{"formula": "Ag2CoSb", "sg": "Fm-3m", "xc": "DFT-PBE", "remark": "not the ground state", "formation energy from the elements [eV per atom]": 0.46}
{"formula": "palladium platinum nickel germanide Pd2PtNiGe2", "sg": "P-6m2", "xc": "DFT-PBE", "remark": "doubtful: it includes the strain energy of another functional's geometry", "formation energy from the elements [eV per atom]": -0.32}
{"formula": "magnesium scandium hafnium oxide MgSc2HfO6", "sg": "Imm2", "xc": "DFT (r2SCAN)", "formation energy from the elements [eV per atom]": -3.53}
{"formula": "ordered Cd0.5Zn0.5O", "sg": "P-4m2", "xc": "MACE-MPA-0 (machine-learned potential)", "formation energy from the elements [eV per atom]": -1.33}
{"formula": "CaFe3Cr4O12", "sg": "Im-3", "xc": "PBE+U", "formation energy from the elements [eV per atom]": -2.08}
{"formula": "sodium mercury arsenide NaHgAs", "sg": "P4/nmm", "xc": "DFT-PBEsol", "formation energy from the elements [eV per atom]": -0.19}
{"formula": "potassium scandium tin oxide KScSn2O6", "sg": "Amm2", "xc": "MACE-MPA-0+D3(BJ) (machine-learned potential)", "formation energy from the elements [eV per atom]": -2.19}
{"formula": "Au-Cu-Sn compound AuCu3Sn4", "sg": "C2/m", "xc": "PET-OMat-S (machine-learned potential)", "formation energy from the elements [eV per atom]": -0.07}
{"formula": "Fe-Co-Ni compound Fe4Co3Ni", "sg": "P4/mmm", "xc": "DFT-PBEsol", "formation energy from the elements [eV per atom]": 0.00}
{"formula": "GaAlNAs", "sg": "Pc", "xc": "PBE+D3", "remark": "doubtful: it includes the strain energy of another functional's geometry", "formation energy from the elements [eV per atom]": -0.35}
{"formula": "PbZnCdGeO6", "sg": "R3", "xc": "DFT-PBE", "remark": "doubtful: it includes the strain energy of another functional's geometry", "formation energy from the elements [eV per atom]": -1.17}
{"formula": "W-Ga compound WGa3", "sg": "I4/mmm", "xc": "DFT-PBEsol", "formation energy from the elements [eV per atom]": 0.10}
{"formula": "ordered SrHf0.5Ti0.5O3", "sg": "Amm2", "xc": "DFT-PBE", "formation energy from the elements [eV per atom]": -3.26}
{"formula": "BaSO3", "sg": "P21/m", "xc": "DFT (LDA)", "formation energy from the elements [eV per atom]": -2.68, "experiment": "formation enthalpy = -282.5 kcal/mol (298 K)"}
{"formula": "samarium nickel phosphide Sm6Ni16P7", "sg": "Fm-3m", "xc": "DFT-PBE", "formation energy from the elements [eV per atom]": -0.64}
{"formula": "VSi2C3", "sg": "P3m1", "xc": "SevenNet-l3i5 (machine-learned potential)", "formation energy from the elements [eV per atom]": -0.10}
{"formula": "ordered Hf0.4Zr0.2Ti0.4N", "sg": "Imm2", "xc": "DFT-PBE", "formation energy from the elements [eV per atom]": -1.67}
{"formula": "Ta3SbN4O4", "sg": "Cm", "xc": "rSCAN", "formation energy from the elements [eV per atom]": -1.74}
{"formula": "ScNbP2I2", "sg": "Pm", "xc": "DFT (LDA)", "remark": "doubtful: it includes the strain energy of another functional's geometry", "formation energy from the elements [eV per atom]": -0.81}
{"formula": "ordered PtGe0.125Si0.875", "sg": "Pm", "xc": "vdW-DF-cx", "remark": "doubtful: it includes the strain energy of another functional's geometry", "formation energy from the elements [eV per atom]": -0.62}
{"formula": "TiSiCSn", "sg": "P3m1", "xc": "PET-OMat-S (machine-learned potential)", "formation energy from the elements [eV per atom]": 0.56}
{"formula": "barium tin titanium oxide Ba2SnTiO6", "sg": "Fm-3m", "xc": "DFT-PBE", "formation energy from the elements [eV per atom]": -2.64}
{"formula": "CrMoN2", "sg": "P-3m1", "case": "P-3m1 order with 62% unlike pairs", "xc": "DFT (LDA)", "remark": "doubtful: the cells may differ in a second way, such as a distortion that only some of them made, so their differences needn't come from the stated change", "formation energy from the elements [eV per atom]": -0.89}
{"formula": "ordered Si0.5Ge0.5", "sg": "P2/c", "xc": "DFT (r2SCAN)", "remark": "doubtful: it includes the strain energy of another functional's geometry", "formation energy from the elements [eV per atom]": 0.43}
{"formula": "ZrVSi2", "sg": "Pmmm", "xc": "PET-OMat-S (machine-learned potential)", "formation energy from the elements [eV per atom]": -0.34}
{"formula": "Ba4HfZrTi2O12", "sg": "Amm2", "xc": "SevenNet-0 (machine-learned potential)", "formation energy from the elements [eV per atom]": -3.23}
{"formula": "strontium hafnium titanium oxide Sr3HfTi2O9", "sg": "P4/mmm", "xc": "DFT (r2SCAN)", "formation energy from the elements [eV per atom]": -3.56}
{"formula": "AlB3P4", "sg": "Amm2", "xc": "MACE-MPA-0 (machine-learned potential)", "remark": "doubtful: it includes the strain energy of another functional's geometry", "formation energy from the elements [eV per atom]": 0.19}
{"formula": "Ga2Bi2Te3", "sg": "R-3m", "xc": "DFT (LDA)", "formation energy from the elements [eV per atom]": -0.14}
{"formula": "ordered In0.4Ga0.6P", "sg": "R3m", "xc": "DFT-PBEsol", "formation energy from the elements [eV per atom]": -0.29}
{"formula": "tantalum vanadium oxide TaVO5", "sg": "Pm", "xc": "RPBE", "remark": "doubtful: it includes the strain energy of another functional's geometry", "formation energy from the elements [eV per atom]": -2.26}
{"formula": "ordered WS1.5Se0.5", "sg": "P3m1", "xc": "DFT (r2SCAN)", "remark": "doubtful: it includes the strain energy of another functional's geometry", "formation energy from the elements [eV per atom]": -0.84}